PBEsol ΔSCF on r²SCAN+rVV10 geometries predicts that a surface Hf atom (bonded to 4 F and 4 O; 2.2 Å below the adsorbate-free surface's top heavy atom) beside intact adsorbed Mo(CO)6 on fluorinated monoclinic HfO2(-111), with 18.3 F per nm² (coverage 0.76 per nm²) (remark: its lab check passed, but had no case like this; the surface is metastable, as it has a lower form; a bond of the surface opens; less sure, as electrons probably drifted into a level that the hole pulls down; less sure for a transition metal in a compound) has a Hf 4f7/2 CLS relative to the substrate component of 0.94 eV.